* LaNNi in P4_2/mmc: PBEsol DOS within ~0.2 eV of EF 0.531 states/eV per atom, Voigt–Reuss–Hill shear modulus 48.05 GPa, Hill Young's modulus EH 129.1 GPa, C11 258.0 GPa, C12 96.82 GPa, C13 85.40 GPa
* LiNa2S4Sb in P-42m: optB86b-vdW frequency of the lowest Γ-point optical mode (negative values denote imaginary frequencies) -34.27 cm^-1
* TiNi5 in Cmmm, -3% uniaxial strain along [001]: MEAM (force field) (remark: without LO-TO splitting) maximum zone-center phonon frequency (no LO-TO splitting) 355 cm^-1
* InAlAsSb in Pmm2, at 2 GPa: r2SCAN-L mean atomic volume 27.8 A^3/atom
* Al4In2N5P in P3m1: LDA DOS within ~0.4 eV of EF 0.058 states/eV per atom
* O6Pb2TiZr in Cm, under biaxial strain of -3% in the (010) plane: HISS mean atomic volume 13.0 A^3/atom
* HfZr3Cu2 in P4mm, on the lattice of HfZr3Au2: HISS DOS within ~0.2 eV of EF 0.398 states/eV per atom
* AlInNi in F-43m: r2SCAN mean atomic volume 17.2 A^3/atom